amorphous SiO2 with 4.1 OH per nm², band of the rock of CH3 bonded to Si (mixed with the symmetric Si-O stretch of O bonded to two Si; the 2nd highest in wavenumber of 3 such; 2 modes per cell) at the reacting site after the step O-H* + O-SiMe2(NMe2)* → (O)2SiMe2* + HNMe2 (earlier: SiMe2(NMe2)2 binds at O-H and loses NMe2 as HNMe2), 1.5 nm² cell; rev-vdW-DF2 (remark: not checked against measurements; one small patch, and a learned potential made the glass; the product may have lower forms); IR band intensity per simulation cell (electric field along the surface normal): 0.4 km/mol
Si(100)-(2×1) surface made up of H–Si–Si–OH dimers with all OH groups on one side of the row, band of the Si-O stretch of OH bonded to Si (2 modes per cell) at the reacting site before the step O-H* + HfCl4 → O-HfCl3* + HCl, computational cell 1.2 nm² in area; DFT-PBEsol (remark: not checked against measurements; rough, from few k-points); in-plane IR intensity per cell (x + y): 160 km/mol